an O vacancy near the interface of orthorhombic Hf0.5Zr0.5O2(100) on amorphous SiO2 (offset 0.3 Å from interface no. 1 toward the interior of the orthorhombic Hf0.5Zr0.5O2) was studied in hybrid DFT (HSE06) (remark: one site in one model; this method missed its lab check), where its position of the +2/0 level above the valence-band top of orthorhombic Hf0.5Zr0.5O2 equals 3.86 eV, its position of the 0/-1 level above the valence-band top of orthorhombic Hf0.5Zr0.5O2 equals 5.02 eV and its position of the -1/-2 level above the valence-band top of orthorhombic Hf0.5Zr0.5O2 equals 5.05 eV.